Calculated properties

NH<sub>2</sub>/H-terminated Si(100)-(2×1) (one of each per dimer, all NH<sub>2</sub> on the same side of the dimer row), band of the symmetric N-H stretch of NH2 bonded to Si (4 modes per cell) at the reacting site before the step N-H* + MoO2Cl2 → N-MoO2Cl* + HCl, cell area 1.2 nm²
functional: DFT (PBEsol)
mean internuclear distance r of the bonds taking part in the stretch: 1.024 Å

α-cristobalite SiO2(101) with 4.9 single silanols per nm², band of the Si-O stretch of O bonded to Hf and Si (mixed with the Hf-O stretch of O bonded to Hf and Si; one mode per cell) at the reacting site before the step Hf-O-H* + SiH3(NiPr2) → Hf-O-SiH3* + HNiPr2 (earlier: HfCl4 binds at O-H and loses Cl as HCl, then H2O replaces the grafted group's Cl with OH, releasing HCl (three times)), 1.6 nm² cell
functional: r2SCAN+rVV10
mean internuclear distance r of the bonds taking part in the stretch: 1.608 Å
longitudinal Cartesian force constant between the bonded atoms: 26.6 eV/Å²
weight of the assigned motion in the band: 51 %